When Sc3Pd2In3 (30-31) (No. 189) is calculated with DFT (r2SCAN), the specific surface energy is 1.3 J m-2.
We ran DFT (r2SCAN) on Pd7SnSb2 (No. 11) and found that its volumetric mass density is 10.88 g cm⁻³, its energy above the lowest-energy combination of other phases is 52 meV/atom, its cohesive energy of the solid is 4.13 eV per atom and its total density of states (TDOS) at EF is 0.37 per eV per atom.